DFT results

Sr2CP2Cl2 [#12] by PET-OMat-S+D3(BJ) (machine-learned potential) → lowest zone-centre optic mode frequency (negative when imaginary) 45.39 cm^-1
Pd [#227] by MEAM (force field) → lowest zone-centre optic mode frequency (negative when imaginary) 92.49 cm^-1
HfZrTiN3 [P3m1] by MACE-MPA-0 (machine-learned potential) → lowest zone-centre optic mode frequency (negative when imaginary) 102.0 cm^-1
SnZn2GeO6 [#146] by rigid-ion Morse (force field) → lowest zone-centre optic mode frequency (negative when imaginary) 133.5 cm^-1
NbTaCN [#25] by DFT (PBEsol) → lowest zone-centre optic mode frequency (negative when imaginary) 166.9 cm^-1
ordered Hg0.75Zn0.25Te [#65] by PET-MAD-S 1.6 (machine-learned potential) → lowest zone-centre optic mode frequency (negative when imaginary) -45.61 cm^-1
NiBr2, sheet by DFT (LDA) → lowest zone-centre optic mode frequency (negative when imaginary) 112.9 cm^-1
ordered Sn0.5Si0.5O2 [#65], +0.75% biaxial strain parallel to (001) by DFT (PBEsol) → lowest zone-centre optic mode frequency (negative when imaginary) 139.9 cm^-1, direction-averaged optical dielectric constant 4.112
AlGaCu2O4 [#164], +2.4% biaxial strain parallel to (0001) by DFT (PBEsol) → lowest zone-centre optic mode frequency (negative when imaginary) 61.88 cm^-1, direction-averaged optical dielectric constant 5.650
4H-GeC, -1% biaxial strain parallel to (0001) by MACE-MPA-0 (machine-learned potential) → lowest zone-centre optic mode frequency (negative when imaginary) 105.9 cm^-1
Ti2MgSrO6 [#121] by DFT (PBEsol) → lowest zone-centre optic mode frequency (negative when imaginary) -172.0 cm^-1
In4TeSe2S [P3m1] by SevenNet-l3i5+D3(BJ) (machine-learned potential) → lowest zone-centre optic mode frequency (negative when imaginary) 15.79 cm^-1